IGZO (P2/m), vacancy–vacancy complex (V(O)–V(Ga)), Ga and Zn ordered in rows, charge -1, on the O site with 2 Ga at 1.88 to 2.15 Å and 2 Zn at 1.97 Å, atom: Zn with 5 O at 1.95 to 2.11 Å, 3.0 Å from the defect
functional: HSE06 ΔSCF on r²SCAN geometries
remark: such values missed their lab check, which had only other elements
Zn 2p core-level shift relative to the perfect crystal: -0.95 eV

YF3(010) surface, reaction Y* + 3 F* + CH4(g) → Y vacancy + YF2(CH3)(g) + HF(g) at a top Y atom (originally bonded to 8 F), 1.66 nm² cell
functional: HSE06-D3(BJ)//r²SCAN+rVV10
remark: r2SCAN+rVV10 missed its lab check on which materials etch
total reaction energy per atom removed: 8.59 eV

gaseous BiCl3, name: bismuth trichloride
functional: ωB97X-D3(BJ)
ZPE correction: 0.088 eV

RuO4/m-WO3(001) (clean surface), coverage 0.92 per nm², intact
functional: r²SCAN+rVV10
shortest interfacial O-W bond, adsorbate O to substrate W: 2.36 Å
largest-magnitude change in Ru-O bond length on adsorption (signed): 0.032 Å

Al(acac)(CH3)/Mo(110) adsorption complex, acac: acetylacetonate
functional: rev-vdW-DF2
nearest-neighbour Al_ads–Mo_surf distance: 2.82 Å
nearest-neighbour H_ads–Mo_surf distance: 2.03 Å
nearest-neighbour C_ads–Mo_surf distance: 2.26 Å
nearest-neighbour O_ads–Mo_surf distance: 2.14 Å
adsorbate Al–C bond length: 1.96 Å
largest C-C bond length inside the adsorbate: 1.51 Å

gallium nitride (P6_3mc), wurtzite structure, under a constant hydrostatic pressure of 8 GPa, in tension along [2-1-10], other stresses relaxed, stress and strain counted from the hydrostatic state
functional: r2SCAN
dilatation at 15% applied strain in tension: 4.5 %
dilatation at 17.5% applied strain in tension: 4.7 %
dilatation at 20% applied strain in tension: 4.5 %
dilatation at 22.5% applied strain in tension: 3.7 %
dilatation at 23.8% applied strain in tension: 2.7 %

a-Si4O5N2, reaction Si-O + HF → Si-F + H-O of one molecule with one Si-O bond, at one 1.64 Å bond picked for a low transition state, with the attacked Si bonded to 3 O and 1 N, and the leaving O to 2 Si at an angle of 94° to the bond, at the transition state
functional: r²SCAN+rVV10
remark: a learned potential made the glass
Bader atomic charge Q of the attacked silicon centre: 3.21 e
QTAIM charge of the leaving O atom: -1.56 e
QTAIM charge of the molecule's F atom: -0.79 e
QTAIM charge of the transferred H atom: 0.69 e

zinc-blende CdS (F-43m), C on S's site
functional: HSE06
PL FWHM (300 K, hole capture, initial charge -1): 0.38 eV